SrRuO3 (space group Imma, #74), nitrogen substituting for oxygen (N_O) (5-fold site), sublattice concentration 1/18
functional: PBEsol
average DOS within approximately ±0.4 eV of the Fermi level: 0.483 states/eV per atom
spin polarisation near the Fermi level: -22.00 %
net spin magnetisation per cell: 7.889 Bohr magnetons
maximum spin magnetic moment on a single atom: 0.945 Bohr magnetons

Hf3VO8 (space group C222)
functional: LDA
remark: doubtful
average DOS within approximately ±0.4 eV of the Fermi level: 0.282 states/eV per atom
spin polarisation near the Fermi level: 96.55 %

KHg2 (110) (space group Imma, #74), t_film = 10.8 Å
functional: r2SCAN
workfunction: 2.67 eV

GaInO3 (space group R3c, #161), lead substituting for indium (Pb_In), dopant: Pb, 12.5%
functional: PBE
maximum spin magnetic moment on a single atom: 0.139 Bohr magnetons

TiTaC2 (10-10) (space group R-3m, #166), t_film = 3.6 Å
functional: PBE
remark: doubtful: it includes the strain energy of another functional's geometry
surface energy σ: 2.97 J m-2

MgZnO2 (11-20) (space group P3m1, #156), t_film = 8.2 Å
functional: PBEsol
average nearest-neighbour interatomic distance: 1.925 Å
film thickness (nucleus to nucleus): 6.578 Å
separation of the closest pair of atoms: 1.868 Å

BN (space group P-6m2, #187), nanosheet, 1L
functional: rVV10
formation energy: -1.27 eV atom⁻¹

Zn2HfSnO6 (space group R3, #146), silver substituting for zinc (Ag_Zn) (site 1 of 2), dopant: Ag, 25%
functional: PBE
net spin magnetisation per cell: 1 Bohr magnetons
maximum spin magnetic moment on a single atom: 0.350 Bohr magnetons